When monoclinic Al₂PtSr in P2₁/m, No. 11 is calculated with r²SCAN, the enthalpy of formation is -0.89 eV/atom. We ran PBEsol on monoclinic Re₂Lu₂C₃ in C2/m, No. 12 and found that its enthalpy of formation is -0.31 eV/atom. When tetragonal ZrYN₂ in P4/mmm, No. 123 is calculated with RPA@r²SCAN, the enthalpy of formation is -1.85 eV/atom. When U2NiZnSn2 in P-6m2 is calculated with PBEsol, the enthalpy of formation is -0.06 eV/atom. When rhombohedral AIS (AgInS₂) in R-3m, No. 166 is calculated with PBEsol, the enthalpy of formation is -0.40 eV/atom. We ran PBEsol on monoclinic HgPb₂Se₂Cl₂ in C2/m, No. 12 and found that its enthalpy of formation is -0.61 eV/atom. When orthorhombic In₅P₂Sb₃ in Immm, No. 71 is calculated with PBEsol, the enthalpy of formation is 0.02 eV/atom. When rhombohedral SnCd₄S₅ in R-3m, No. 166 is calculated with r²SCAN, the enthalpy of formation is -0.65 eV/atom. We ran r²SCAN on rhombohedral Al₃Ag₄La in R-3m, No. 166 and found that its enthalpy of formation is -0.19 eV/atom. When rhombohedral Al₄NiCo₂ in R-3m, No. 166 is calculated with MACE-MPA-0 (machine-learned potential), the enthalpy of formation is -0.54 eV/atom. When Co6HfGe4 in P-6m2 is calculated with HSE06, the enthalpy of formation is -0.02 eV/atom. We ran r²SCAN on monoclinic VTi₃O₈ in Pm, No. 6 (remark: doubtful: it includes the strain energy of another functional's geometry) and found that its enthalpy of formation is -3.11 eV/atom. We ran r²SCAN on Fe6PtPd in Cm and found that its enthalpy of formation is -0.08 eV/atom. We ran PBEsol on trigonal Ta₂SrPb₃O₉ in P-3m1, No. 164 and found that its enthalpy of formation is -2.23 eV/atom. When orthorhombic VTaHf₂Si₄ in Pmm2, No. 25 is calculated with MACE-MPA-0 (machine-learned potential), the enthalpy of formation is -0.32 eV/atom. When tetragonal Au₂IrMg₃ in P4/mmm, No. 123 is calculated with HSE06 (remark: doubtful: it includes the strain energy of another functional's geometry), the enthalpy of formation is -0.55 eV/atom. We ran PBEsol on triclinic Ni₂UP₂O₁₀ in P-1, No. 2 and found that its enthalpy of formation is -2.09 eV/atom. We ran HSE06 on PdLi4 in Immm and found that its enthalpy of formation is -0.26 eV/atom. We ran r²SCAN on tetragonal MgCdSTe in I-4m2, No. 119 and found that its enthalpy of formation is -0.86 eV/atom. We ran r²SCAN on cubic ZrRb₂Br₆ in Fm-3m, No. 225 and found that its enthalpy of formation is -1.99 eV/atom. When hexagonal Nb₅Ta₃N₈ in P-6m2, No. 187 (P-6m2 ordering, 19% unlike pairs) is calculated with PBEsol, the enthalpy of formation is -1.37 eV/atom. When cubic AlAg₂Ti in Fm-3m, No. 225 is calculated with r²SCAN, the enthalpy of formation is -0.07 eV/atom. We ran HSE06 on Cd5Be2Se2Te5 in R3m (remark: doubtful: it includes the strain energy of another functional's geometry) and found that its enthalpy of formation is -0.50 eV/atom. When hexagonal NbScCN in P-6m2, No. 187 is calculated with PBEsol, the enthalpy of formation is -1.20 eV/atom.